Simulation summary

At the r2SCAN+rVV10 level, MgIn4GeSe8 [R3m] shows a volume-normalised absorption cross-section of a small spherical particle in water over 400–700 nm of 4.9 μm²/μm³ and a volume-normalised absorption cross-section of a small spherical particle in water over 700–1350 nm of 1.0 μm²/μm³.
At the r2SCAN+rVV10 level, the barium platinum arsenide BaPtAs [I41md] shows a volume-normalised absorption cross-section of a small spherical particle in water over 400–700 nm of 20 μm²/μm³ and a volume-normalised absorption cross-section of a small spherical particle in water over 700–1350 nm of 8.8 μm²/μm³.
At the r2SCAN level, CuAgAuZn2 intermetallic [Cmcm] shows a volume-normalised absorption cross-section of a small spherical particle in water over 400–700 nm of 21 μm²/μm³ and a volume-normalised absorption cross-section of a small spherical particle in water over 700–1350 nm of 1.3 μm²/μm³.
At the r2SCAN level, Cu4AuZn intermetallic [P21/m] shows a volume-normalised absorption cross-section of a small spherical particle in water over 400–700 nm of 23 μm²/μm³ and a volume-normalised absorption cross-section of a small spherical particle in water over 700–1350 nm of 2.0 μm²/μm³.
At the r2SCAN level, the zirconium ruthenium nitride Zr3RuN [Cmcm] shows a volume-normalised absorption cross-section of a small spherical particle in water over 400–700 nm of 14 μm²/μm³ and a volume-normalised absorption cross-section of a small spherical particle in water over 700–1350 nm of 4.9 μm²/μm³.
According to r2SCAN, Sc3Ni4Zn [R-3m] has a volume-normalised absorption cross-section of a small spherical particle in water over 400–700 nm of 20 μm²/μm³ and a volume-normalised absorption cross-section of a small spherical particle in water over 700–1350 nm of 8.0 μm²/μm³.
According to r2SCAN, ZrNb [P4/nmm] has a volume-normalised absorption cross-section of a small spherical particle in water over 400–700 nm of 15 μm²/μm³ and a volume-normalised absorption cross-section of a small spherical particle in water over 700–1350 nm of 3.9 μm²/μm³.
According to r2SCAN, Th6Mg23 intermetallic [Fm-3m] has a volume-normalised absorption cross-section of a small spherical particle in water over 400–700 nm of 16 μm²/μm³ and a volume-normalised absorption cross-section of a small spherical particle in water over 700–1350 nm of 2.6 μm²/μm³.
According to r2SCAN, ZrIrCu intermetallic [Cmcm] has a volume-normalised absorption cross-section of a small spherical particle in water over 400–700 nm of 14 μm²/μm³ and a volume-normalised absorption cross-section of a small spherical particle in water over 700–1350 nm of 5.3 μm²/μm³.
At the r2SCAN level, ZrTi3Fe2 intermetallic [P4/mmm] shows a volume-normalised absorption cross-section of a small spherical particle in water over 400–700 nm of 12 μm²/μm³ and a volume-normalised absorption cross-section of a small spherical particle in water over 700–1350 nm of 4.6 μm²/μm³.
At the r2SCAN level, the scandium titanium germanide ScTiGe [I4/mmm] shows a volume-normalised absorption cross-section of a small spherical particle in water over 400–700 nm of 15 μm²/μm³ and a volume-normalised absorption cross-section of a small spherical particle in water over 700–1350 nm of 5.5 μm²/μm³.
According to r2SCAN, La2Pd9Sn4 [P-3m1] has a volume-normalised absorption cross-section of a small spherical particle in water over 400–700 nm of 27 μm²/μm³ and a volume-normalised absorption cross-section of a small spherical particle in water over 700–1350 nm of 5.1 μm²/μm³.